Calculated properties

| Crystal | Case | Method | Remark | Result |
|---|---|---|---|---|
| first intermediate in the aqueous cleavage of the Ta-O bond of TaO(OH)2-OTaO(OH)2 (a cluster model of Ta2O5) by HF2⁻ with NH4⁺ | 3 further explicit waters, etchant at 1 mol/L, its parts already together, a path on which the metal first binds the new group; at this point: with the bond whole and a new group other than water on the metal | B3LYP-D4/C-PCM | - | internuclear distance of the scissile Ta–O bond to the leaving group 1.884 Å; Ta–F distance to the incoming group 1.980 Å; ∠(new ligand–central atom–leaving group) 170 ° |
| transition state in the aqueous cleavage of the Ta-O bond of TaO(OH)2-OTaO(OH)2 (a cluster model of Ta2O5) by acid hydrolysis with H3O⁺ | 2 further explicit waters, etchant at 1 mol/L, hydrolysis; at this point: Ta-O breaks | B3LYP-D4/C-PCM | - | internuclear distance of the scissile Ta–O bond to the leaving group 3.321 Å; imaginary-mode frequency ν_i (magnitude) 59 cm-1 |
| gaseous Ta(OH) | - | PBE0-D3(BJ) | spin-orbit coupling is treated only roughly | r(Ta-O) between the central atom and the ligand 1.808 Å; partial charge on the central Ta from IAO population analysis 0.24 e; q_Bader(Ta), central atom 0.58 e |